DFT results

RhSeBr (C2/m, no. 12) by r²SCAN+rVV10 => interlayer spacing in the crystal 5.82 Å, shortest interlayer contact 3.59 Å
Ga$_2$Sr$_2$Ba (Cmc2$_1$, no. 36) by r²SCAN+rVV10 => interlayer spacing in the crystal 12.68 Å, shortest interlayer contact 4.52 Å